Calculated properties

[PET-OMat-S (machine-learned potential)] RhAg₆Au₂ [Immm, No. 71]: isotropic shear modulus μ (Hill approximation) = 27.38 GPa, isotropic Young's modulus in the Voigt–Reuss–Hill (VRH) scheme = 75.58 GPa, maximum zone-centre phonon frequency ω_max of the modelled cell = 151.9 cm^-1, mixing enthalpy with respect to I4/mmm RhAu₈ and I4/mmm RhAg₈ = -31.91 meV/atom, VRH Poisson's ratio = 0.380, aggregate compressional wave velocity VP = 3.413 km/s
[SevenNet-l3i5 (machine-learned potential)] ordered Ta₀.₂₅Nb₀.₇₅P [Cm, No. 8]: isotropic shear modulus μ (Hill approximation) = 99.16 GPa, isotropic Young's modulus in the Voigt–Reuss–Hill (VRH) scheme = 254.9 GPa, VRH Poisson's ratio = 0.286
[PET-OMat-S (machine-learned potential)] MgZnLa2Sn2 [Immm]: isotropic shear modulus μ (Hill approximation) = 30.33 GPa, isotropic Young's modulus in the Voigt–Reuss–Hill (VRH) scheme = 76.19 GPa, mixing enthalpy with respect to I4/mmm MgLaSn and I4/mmm ZnLaSn = 1.563 meV/atom, VRH Poisson's ratio = 0.256, aggregate compressional wave velocity VP = 3.918 km/s, polycrystalline transverse sound velocity = 2.244 km/s
[PET-MAD-S 1.6 (machine-learned potential)] Ir₃RhSn₂ [Pmn2₁, No. 31]: isotropic shear modulus μ (Hill approximation) = 78.02 GPa, isotropic Young's modulus in the Voigt–Reuss–Hill (VRH) scheme = 208.0 GPa, maximum zone-centre phonon frequency ω_max of the modelled cell = 204.8 cm^-1, mixing enthalpy with respect to Pnma Rh₂Sn and Pnma Ir₂Sn = 1.241 meV/atom, VRH Poisson's ratio = 0.333, aggregate compressional wave velocity VP = 4.413 km/s
[PET-OMat-S (machine-learned potential)] ordered TiW₀.₅Mo₀.₅C₂ [R3m, No. 160]: isotropic shear modulus μ (Hill approximation) = 163.4 GPa, isotropic Young's modulus in the Voigt–Reuss–Hill (VRH) scheme = 413.7 GPa, elastic constant C11 = 519.8 GPa, elastic constant C12 = 160.6 GPa, elastic constant C13 = 198.7 GPa, elastic constant C33 = 492.8 GPa
[PET-OMat-S+D3(BJ) (machine-learned potential)] Hg3S2Se [P3m1]: isotropic shear modulus μ (Hill approximation) = 15.29 GPa, isotropic Young's modulus in the Voigt–Reuss–Hill (VRH) scheme = 41.78 GPa, elastic constant C11 = 77.96 GPa, elastic constant C12 = 40.18 GPa, elastic constant C13 = 36.30 GPa, elastic constant C33 = 85.26 GPa
[MACE-MPA-0 (machine-learned potential)] ScCoRhSn [Pmmm, No. 47]: isotropic shear modulus μ (Hill approximation) = 50.37 GPa, isotropic Young's modulus in the Voigt–Reuss–Hill (VRH) scheme = 133.1 GPa, mixing enthalpy with respect to P4/mmm ScCo₂Sn and P4/mmm ScRh₂Sn = 21.08 meV/atom, VRH Poisson's ratio = 0.321, aggregate compressional wave velocity VP = 4.744 km/s, polycrystalline transverse sound velocity = 2.436 km/s
[PET-OMAD-S (machine-learned potential)] ordered SnCd₃Te₀.₅S₀.₅Se₃ [Amm2, No. 38]: isotropic shear modulus μ (Hill approximation) = 27.80 GPa, isotropic Young's modulus in the Voigt–Reuss–Hill (VRH) scheme = 72.76 GPa, maximum zone-centre phonon frequency ω_max of the modelled cell = 185.3 cm^-1, mixing enthalpy with respect to I4mm SnCd₃SSe₃ and I4mm SnCd₃TeSe₃ = -1.348 meV/atom, VRH Poisson's ratio = 0.309, aggregate compressional wave velocity VP = 3.830 km/s